{"compound": "HfNbSe2Te2", "space_group": "C2/m", "system": "+1% biaxial strain in the (100) plane, other dimensions held", "method": "r2SCAN+rVV10", "electronic density of states near the Fermi level (within about 0.2 eV) [states/eV per atom]": 0.483, "E(ε) − E(0) [meV/atom]": 1.815, "mean in-plane stress σ∥ (positive = tensile) [GPa]": 1.196}
{"compound": "V4Ti3Nb2", "space_group": "P-3m1, no. 164", "method": "MS-B86bl", "electronic density of states near the Fermi level (within about 0.2 eV) [states/eV per atom]": 1.233}
{"compound": "Sc3S", "space_group": "Cmcm, no. 63", "system": "+1.5% [010] uniaxial strain", "method": "PBEsol", "electronic density of states near the Fermi level (within about 0.2 eV) [states/eV per atom]": 0.937, "E(ε) − E(0) [meV/atom]": 0.931, "applied uniaxial stress (σ > 0 for tension) [GPa]": 1.220}
{"compound": "FeCoPd6", "space_group": "P4/mmm", "method": "r2SCAN", "electronic density of states near the Fermi level (within about 0.2 eV) [states/eV per atom]": 0.695, "degree of spin polarisation around EF [%]": -50.99, "VRH shear modulus G [GPa]": 65.10, "isotropic Young's modulus in the Voigt–Reuss–Hill (VRH) scheme [GPa]": 174.5, "elastic constant C11 [GPa]": 231.5, "elastic constant C12 [GPa]": 163.2}
{"compound": "Ni5Co", "space_group": "P2/m, no. 10", "system": "(100) plane strained biaxially by +1.5%, remaining dimensions unchanged", "method": "SOGGA11", "electronic density of states near the Fermi level (within about 0.2 eV) [states/eV per atom]": 1.702, "degree of spin polarisation around EF [%]": -78.30, "largest atomic spin magnetic moment [μ_B]": 1.788, "E(ε) − E(0) [meV/atom]": 4.388, "mean in-plane stress σ∥ (positive = tensile) [GPa]": 5.303}
{"compound": "Cs3O4F", "space_group": "I4/mmm", "system": "at 2 GPa", "method": "SCAN+rVV10", "electronic density of states near the Fermi level (within about 0.2 eV) [states/eV per atom]": 1.375}
{"compound": "Ga2Cu2Dy", "space_group": "I4/mmm, no. 139", "method": "PBEsol", "remark": "doubtful: the run may have ended in a false, metastable or unconverged electronic or spin state", "electronic density of states near the Fermi level (within about 0.2 eV) [states/eV per atom]": 2.048, "degree of spin polarisation around EF [%]": -75.91}
{"compound": "SrHg2Ga2", "space_group": "P4/nmm", "system": "+2% biaxial strain in the (110) plane", "method": "PBEsol", "remark": "doubtful", "electronic density of states near the Fermi level (within about 0.2 eV) [states/eV per atom]": 0.351}
{"compound": "Rh2MnIn", "space_group": "P4/mmm", "method": "SCAN", "electronic density of states near the Fermi level (within about 0.2 eV) [states/eV per atom]": 0.449, "mean Fermi velocity ⟨vF⟩ [10⁵ m/s]": 3.827, "degree of spin polarisation around EF [%]": 49.03, "largest atomic spin magnetic moment [μ_B]": 3.860}
{"compound": "PdRuSc2", "space_group": "Fm-3m, no. 225", "method": "r2SCAN", "electronic density of states near the Fermi level (within about 0.2 eV) [states/eV per atom]": 0.332, "mean Fermi velocity ⟨vF⟩ [10⁵ m/s]": 5.073, "VRH shear modulus G [GPa]": 56.12, "isotropic Young's modulus in the Voigt–Reuss–Hill (VRH) scheme [GPa]": 148.6, "elastic constant C11 [GPa]": 215.8, "elastic constant C12 [GPa]": 102.7}
{"compound": "InCo7", "space_group": "Fm-3m, no. 225", "system": "at 2.5 gigapascals", "method": "r2SCAN", "electronic density of states near the Fermi level (within about 0.2 eV) [states/eV per atom]": 0.793, "degree of spin polarisation around EF [%]": -66.94, "largest atomic spin magnetic moment [μ_B]": 1.949}
{"compound": "SnCd4Se5", "space_group": "R-3m, no. 166", "system": "with the lattice vectors of Cd4SnS5", "method": "LDA", "electronic density of states near the Fermi level (within about 0.2 eV) [states/eV per atom]": 0.115}
{"compound": "Al6Cu3Ag", "space_group": "P3m1, no. 156", "system": "with the lattice vectors of CoCu3Al6", "method": "r2SCAN", "electronic density of states near the Fermi level (within about 0.2 eV) [states/eV per atom]": 0.206}
{"compound": "Cr6NiPt", "space_group": "Pm-3", "method": "LDA", "electronic density of states near the Fermi level (within about 0.2 eV) [states/eV per atom]": 1.465}
{"compound": "Hf5TaVC3", "space_group": "P3m1", "method": "HSE06", "electronic density of states near the Fermi level (within about 0.2 eV) [states/eV per atom]": 0.210, "degree of spin polarisation around EF [%]": 3.80, "largest atomic spin magnetic moment [μ_B]": 2.232}
{"compound": "SnS", "space_group": "P63/mmc", "method": "r2SCAN", "electronic density of states near the Fermi level (within about 0.2 eV) [states/eV per atom]": 0.138}
{"compound": "NiCo3", "space_group": "Pm-3m, no. 221", "system": "at 8 gigapascals", "method": "PBEsol", "electronic density of states near the Fermi level (within about 0.2 eV) [states/eV per atom]": 1.056, "mean Fermi velocity ⟨vF⟩ [10⁵ m/s]": 2.953, "degree of spin polarisation around EF [%]": -71.45, "largest atomic spin magnetic moment [μ_B]": 1.622, "H − H(P-6m2) [meV/atom]": 9.63}
{"compound": "Al4CuAg2", "space_group": "R3m, no. 160", "system": "under biaxial strain of -1% in the (0001) plane", "method": "HSE06", "remark": "doubtful", "electronic density of states near the Fermi level (within about 0.2 eV) [states/eV per atom]": 0.241}
{"compound": "Au3Ta5", "space_group": "P4/mmm, no. 123", "method": "PBEsol", "electronic density of states near the Fermi level (within about 0.2 eV) [states/eV per atom]": 0.622}
{"compound": "MoZrSe4", "space_group": "Cm, no. 8", "method": "PBEsol", "electronic density of states near the Fermi level (within about 0.2 eV) [states/eV per atom]": 0.589}
{"compound": "Sc4AsSe4", "space_group": "C2/m", "method": "rVV10", "electronic density of states near the Fermi level (within about 0.2 eV) [states/eV per atom]": 0.290}
{"compound": "MAX-phase niobium gallium carbide", "system": "+1% [0001] uniaxial strain", "method": "PBEsol", "electronic density of states near the Fermi level (within about 0.2 eV) [states/eV per atom]": 0.424, "E(ε) − E(0) [meV/atom]": 0.931, "applied uniaxial stress (σ > 0 for tension) [GPa]": 2.034}
{"compound": "C11b molybdenum digermanide", "system": "under biaxial strain of +1.2% in the (100) plane", "method": "SG4", "electronic density of states near the Fermi level (within about 0.2 eV) [states/eV per atom]": 0.264, "mean Fermi velocity ⟨vF⟩ [10⁵ m/s]": 3.989, "E(ε) − E(0) [meV/atom]": 4.769, "mean in-plane stress σ∥ (positive = tensile) [GPa]": 4.264}
{"compound": "W4Ti", "space_group": "I4/m, no. 87", "method": "MS-B86bl", "electronic density of states near the Fermi level (within about 0.2 eV) [states/eV per atom]": 0.561}